DFT results

OH-terminated amorphous HfO2 (6.7 OH nm⁻²), reaction O-[C3H9Si]* + InMe3 → O-InMe2* + [C3H9Si]Me (InMe3 = trimethylindium) at a full inhibitor layer of (dimethylamino)trimethylsilane (bound by SiMe3(NMe2) + H* → SiC3H9* + C2H7N; 2.5 per nm²), less one molecule per cell,, 1.19 nm² cell, gas at 10 Pa by transition-state theory on ωB97M-V//r2SCAN+rVV10 (remark: not checked against measurements; one patch of a glass that a learned potential made; with estimated vibrations) -> log10 of the first-order rate constant for reaction of the adsorbed species, in s⁻¹, at 250 °C -11.8
bare TiN(100), reaction [C6H5O]* + Ru(tmm)(CO)3 → [C6H5O]Ru(tmm)(CO)2* + CO (Ru(tmm)(CO)3 = tricarbonyl(trimethylenemethane)ruthenium) at a full inhibitor layer of phenol (bound by phenol → C6H5O* + ½ H2; 5.6 per nm²), less one molecule per cell,, 1.78 nm² cell, gas at 10 Pa by transition-state theory on rev-vdW-DF2//r2SCAN+rVV10 (remark: not checked against measurements; from a constrained structure, not a true saddle; with estimated vibrations) -> log10 of the first-order rate constant for reaction of the adsorbed species, in s⁻¹, at 250 °C -61.1
Ru(0001) surface covered by a quarter monolayer of oxygen on hcp sites in a (2×2) pattern, reaction Ru(EtCp)2 → C14H17Ru* + H* (by C-H scission, with the H going to the surface's O; Ru(EtCp)2 = bis(ethylcyclopentadienyl)ruthenium) at a full inhibitor layer of (dimethylamino)trimethylsilane (bound by SiMe3(NMe2) → SiC3H9* + C2H6N*; 1.1 per nm²), 1.76 nm² cell, gas at 10 Pa by transition-state theory on r2SCAN+rVV10 (remark: not checked against measurements; from a constrained structure, not a true saddle; the inhibitors move aside, over an unknown barrier; with estimated vibrations) -> base-10 logarithm of the Arrhenius A factor for reaction from the adsorbed precursor state in s⁻¹ at 250 °C 13.5, log10 of the first-order rate constant for reaction of the adsorbed species, in s⁻¹, at 250 °C -6.0
clean tungsten (110) surface, reaction C3H4F3S* → C3H4F3* + S* at a full inhibitor layer of CF3C2H4SH (bound by CF3C2H4SH → C3H4SF3* + ½ H2; 6.1 per nm²), 1.48 nm² cell by r2SCAN+rVV10 (remark: the top and products are at different molecules of the layer) -> dTS(S–C) of the bond cleaved in the reaction 2.37 Å, lower limit of the transition-state imaginary frequency 199 cm^-1, zero-point energy correction to the activation energy -0.06 eV
OH-terminated amorphous SiO2 (4.1 OH nm⁻²), reaction O-[C6H15Si]* + Ru(EtCp)2 → O-Ru(EtCp)* + [C6H15Si]EtCp (Ru(EtCp)2 = bis(ethylcyclopentadienyl)ruthenium) at a full inhibitor layer of (tert-butyl)(dimethylamino)dimethylsilane (bound by SiMe2(tBu)(NMe2) + H* → SiC6H15* + C2H7N; 2.1 per nm²), 1.45 nm² cell, gas at 10 Pa by transition-state theory on rev-vdW-DF2//r2SCAN+rVV10 (remark: not checked against measurements; from a constrained structure, not a true saddle; one patch of a glass that a learned potential made; the slab has a lower form; with estimated vibrations) -> log10 of the first-order rate constant for reaction of the adsorbed species, in s⁻¹, at 250 °C -48.5
amorphous Al2O3 surface of 7.2 OH/nm² carrying the O-MoOF3* product of the MoOF4 step O-H* + MoOF4 → O-MoOF3* + HF, H2 adsorbed, 1.11 nm² cell by ωB97M-V//r2SCAN+rVV10 (remark: not checked against measurements; one patch of a glass that a learned potential made; the slab has a lower form) -> molecular adsorption energy (negative if bound) -0.12 eV
clean iridium (111) surface, tricarbonyl(trimethylenemethane)ruthenium adsorbed on a full inhibitor layer of (dimethylamino)trimethylsilane (bound by SiMe3(NMe2) → SiC5H14N* + ½ H2; 1.9 per nm²), less one molecule per cell,, 1.59 nm² cell by rev-vdW-DF2//r2SCAN+rVV10 (remark: not checked against measurements) -> molecular adsorption energy (negative if bound) -0.90 eV
amorphous MoO3 with 4.1 OH per nm² (a model of molybdenum's native oxide), carrying the product of Ru(cymene)(chd) → Ru(cymene)* + chd, reaction Ru(cymene)* + H2 → RuH(cymene)* + H* (with that H on an atom that held the fragment), 1.46 nm² cell, gas at 10 Pa by transition-state theory on rev-vdW-DF2//r2SCAN+rVV10 (remark: not checked against measurements; a lower path may exist; from a constrained structure, not a true saddle; includes a rearrangement of the surface; one patch of a glass that a learned potential made; the precursor's own reaction is doubtful; the product can fall back, so it assumes a further step that takes 1 s; with estimated vibrations) -> log10 of net reaction events per site per second at 150 °C, disregarding competing reactions -10.2, log10 of net reaction events per site per second at 250 °C, disregarding competing reactions -10.2, log10 of net reaction events per site per second at 350 °C, disregarding competing reactions -10.2, log10 of net reaction events per site per second at 450 °C, disregarding competing reactions -10.2